Calculated properties

With optB88-vdW//rev-vdW-DF2, we obtain for CH3O/Mo(321) with 1.2 preadsorbed C6H5C2H5 per nm² (1.67 nm² cell, PhEt: ethylbenzene) (remark: the same calculation in rev-vdW-DF2 missed its lab check on clean surfaces) an E_f [CH4(g)/H2O(g)/H2(g) reference] of -0.92 eV.
Calculations on HfO2 + 3.12 at.% Sc + 3.12 at.% P (cation basis), orthorhombic Pbca, antipolar (zero external stress, random alloy modelled by one Hf30ScPO64 SQS) with LDA (remark: not checked against measurements) yield a relative energy with respect to the ferroelectric Pca2_1 phase of -5.1 meV per formula unit.
With PBEsol, we obtain for randomly placed Ir atoms on Al sites in scandium trialuminide (space group Pm-3m) (Al-site fraction 4%, overall site fraction 2.9/100) an rms displacement u_rms of atoms from their lattice sites of 0.06 Å and a largest eigenvalue of the strain tensor relative to the volume-matched perfect crystal, in any cell, accurate to within 2 points of 0.4 %.
With rev-vdW-DF2, we obtain for an ordered monolayer of the sulfonic acid C8H18O3S (R-SO3H → RSO3* + ½ H2, R = octyl) on clean tantalum (110) surface (packing density 4.35 molecules/nm², 1 per supercell) (remark: this kind of calculation missed its lab check; such tilts were far too large) a chain tilt angle from the surface normal of 36 degrees.